Calculated properties

crystal	case	theory	remark	quadrupole coupling C_Q of ¹¹⁵In [MHz]
amorphous In-Ga mixed oxide with a molar In-to-Ga ratio of 3:1	In atom (bonded to 5 O; 3.64 Å from the defect) at an O vacancy holding two H (charge +2; as one H on metal and a hydroxyl; the missing O was bonded to 2 In and 2 Ga; nearest metals Ga at 1.8 Å, In at 2.4 Å, Ga at 2.4 Å, In at 2.4 Å and Ga at 3.4 Å)	HSE06 on r²SCAN geometries	such values missed their lab check, which had only other elements; a learned potential made the glass	165